{"compound": "monoclinic AlGaIn3P5", "space_group": "Cm", "method": "r2SCAN+D3(BJ)-ATM", "directionally averaged hole effective mass (harmonic mean) [m_0]": 0.247}
{"compound": "monoclinic AlGa2NAs2", "space_group": "Cm", "method": "r2SCAN meta-GGA", "DOS near EF (about ±0.4 eV) [states/eV per atom]": 0.076}
{"compound": "CoTeI", "space_group": "Pmmn", "system": "at 3 GPa", "method": "optB88-vdW", "DOS near EF (about ±0.2 eV) [states/eV per atom]": 0.506}
{"compound": "Mo3Co", "space_group": "Pm-3n", "system": "on the lattice of Mo3Al", "method": "r2SCAN meta-GGA", "net magnetic moment μ [μB/atom]": 0.59}